First-principles data

Calculations on a Pca2_1 HfO<sub>2</sub> (001) slab in vacuum (6 cation layers) (polar axis ∥ c, per 1×2 cell (52 Å²): 2 adsorbed OH⁻ (+P face), 2 adsorbed H⁺ (−P face), 1 Zr_Hf (outermost cation layer, +P face)) with LDA on r2SCAN+rVV10 geometries (remark: the same calculation in r2SCAN+rVV10 missed its lab check) yield a segregation energy from the film's middle (negative if favorable) of -0.059 eV per Zr.